Calculated properties

Calculations on a Ge dangling bond, two Ge and one Si backbonds, near the SiO2/Si0.25Ge0.75(001) interface with relaxed Si0.25Ge0.75 (0.5 Å into the Si0.25Ge0.75 from interface 2, total charge 0, reaction: Ge• + H2 → Ge-H + H) with LC-ωPBE + transition-state theory with a kT/h prefactor (remark: one path at one site in one model; the released atom ends up bonded, not free; the reactants have a lower arrangement; the same calculation in HSE06 missed its lab check) yield a decadic logarithm of the forward rate constant in 1/s, corrected for zero-point energy, at 125 °C of 5.9 and a decadic logarithm of the forward rate constant in 1/s, corrected for zero-point energy, at 400 °C of 9.0. Calculations on dangling bond on a silicon atom with two nitrogen and one oxygen nearest neighbors, in the vicinity of the Si4O5N2/Si(001) interface (4.1 Å into the amorphous Si4O5N2 from interface 1, total charge 0, reaction: Si-Cl + H2O → Si-OH + HCl) with HISS + transition-state theory with a kT/h prefactor (remark: one path at one site in one model; an end point may not be fully relaxed; the path dips below its start; not checked against measurements) yield a decadic logarithm of the forward rate constant in 1/s, corrected for zero-point energy, at 125 °C of 3.6 and a decadic logarithm of the forward rate constant in 1/s, corrected for zero-point energy, at 400 °C of 7.6. With HISS + transition-state theory with a kT/h prefactor, we obtain for model 2 of the a-SiO2/a-InGaZnO4 interface with a nearby oxygen vacancy (3.2 Å into the amorphous InGaZnO4 from interface 1, total charge +1, reaction: H in the O vacancy → the vacancy + H on a nearby anion) (remark: one path at one site in one model; an end point may not be fully relaxed; not checked against measurements) a decadic logarithm of the forward rate constant in 1/s, corrected for zero-point energy, at 125 °C of -5.3, a decadic logarithm of the forward rate constant in 1/s, corrected for zero-point energy, at 400 °C of 2.4, a base-10 logarithm of the reverse rate constant (s⁻¹) including zero-point energy at 125 °C of 8.6 and a base-10 logarithm of the reverse rate constant (s⁻¹) including zero-point energy at 400 °C of 10.6. Calculations on regular network Ga-O bond near the interface of a-InGa3Zn2O8 with an a-HfO2 overlayer (1.6 Å into the amorphous InGa3Zn2O8 from interface 2, total charge 0, reaction: Ga-O + H2O → Ga-OH + H-O) with r2SCAN+rVV10 + transition-state theory with a kT/h prefactor (remark: one path at one site in one model; not checked against measurements) yield a decadic logarithm of the forward rate constant in 1/s, corrected for zero-point energy, at 125 °C of -16.2, a decadic logarithm of the forward rate constant in 1/s, corrected for zero-point energy, at 400 °C of -4.1, a base-10 logarithm of the reverse rate constant (s⁻¹) including zero-point energy at 125 °C of -14.8 and a base-10 logarithm of the reverse rate constant (s⁻¹) including zero-point energy at 400 °C of -3.2. With r2SCAN+rVV10 + transition-state theory with a kT/h prefactor, we obtain for an N dangling bond (backed by two Si and one Ga) near the interface of Si3N4 on the polar faces of GaN (1.4 Å into the amorphous Si3N4 from interface 1, the Ga face, (0001), of GaN against Si3N4, total charge 0, reaction: N• + H2 → N-H + H) (remark: one path at one site in one model; not checked against measurements) a decadic logarithm of the forward rate constant in 1/s, corrected for zero-point energy, at 125 °C of 6.9, a decadic logarithm of the forward rate constant in 1/s, corrected for zero-point energy, at 400 °C of 9.6, a base-10 logarithm of the reverse rate constant (s⁻¹) including zero-point energy at 125 °C of 8.5 and a base-10 logarithm of the reverse rate constant (s⁻¹) including zero-point energy at 400 °C of 10.5. With RPBE + transition-state theory with a kT/h prefactor, we obtain for a C dangling bond back-bonded to three Si atoms near the interface of SiO2 on the polar (0001) and (000-1) faces of 4H-SiC (0.8 Å into the 4H-SiC from interface 2, the C face, (000-1), of 4H-SiC against SiO2, total charge 0, reaction: C-H → bare C + H in a nearby bond) (remark: one path at one site in one model; the same calculation in HSE06 missed its lab check) a decadic logarithm of the forward rate constant in 1/s, corrected for zero-point energy, at 125 °C of -28.1 and a decadic logarithm of the forward rate constant in 1/s, corrected for zero-point energy, at 400 °C of -11.1. With HISS + transition-state theory with a kT/h prefactor, we obtain for AsGaIn≡As• near Al2O3 on As-terminated In0.5Ga0.5As(001) (1.3 Å into the In0.5Ga0.5As from interface 1, the upper As-terminated (001) face of In0.5Ga0.5As against Al2O3, total charge 0, reaction: As-H + H2O → As-OH + H2) (remark: one path at one site in one model; an end point may not be fully relaxed; more than one step, with one saddle converged; not checked against measurements) a decadic logarithm of the forward rate constant in 1/s, corrected for zero-point energy, at 125 °C of -9.1, a decadic logarithm of the forward rate constant in 1/s, corrected for zero-point energy, at 400 °C of 0.1, a base-10 logarithm of the reverse rate constant (s⁻¹) including zero-point energy at 125 °C of -2.1 and a base-10 logarithm of the reverse rate constant (s⁻¹) including zero-point energy at 400 °C of 4.3. Calculations on an N dangling bond (backed by two Si) near the interface of nitrided SiO2 on Si(110) (0.3 Å into the amorphous SiO2 from interface 2, total charge 0, reaction: N• + H2 → N-H + H) with HSE06 + transition-state theory with a kT/h prefactor (remark: one path at one site in one model; the released atom ends up bonded, not free; not checked against measurements) yield a decadic logarithm of the forward rate constant in 1/s, corrected for zero-point energy, at 125 °C of 7.1, a decadic logarithm of the forward rate constant in 1/s, corrected for zero-point energy, at 400 °C of 9.7, a base-10 logarithm of the reverse rate constant (s⁻¹) including zero-point energy at 125 °C of -4.8 and a base-10 logarithm of the reverse rate constant (s⁻¹) including zero-point energy at 400 °C of 2.7.